DFT results

- Rh (Fm-3m), free-standing 1.33 nm thick (100) film, 7 atomic layers, 300 K, current along [011]: r2SCAN (remark: not checked against measurements) width-normalized ballistic conductance 29.7 G₀/nm, ballistic electrical conductance divided by cross-section area 1.73 ×10¹⁵ S/m², conductance per unit cross section relative to bulk in the ballistic limit 0.747, σ/σ_bulk in the constant relaxation time approximation with τ = τ_bulk 0.593
- copper (Fm3̄m, #225), free-standing (100) nanofilm (thickness 0.89 nm), 5-atomic-layer film with current flowing along [001] at 300 K: RPBE on rescaled r2SCAN geometries (remark: not checked against measurements) width-normalized ballistic conductance 11.5 G₀/nm, ballistic electrical conductance divided by cross-section area 0.967 ×10¹⁵ S/m², conductance per unit cross section relative to bulk in the ballistic limit 0.920, σ/σ_bulk in the constant relaxation time approximation with τ = τ_bulk 0.884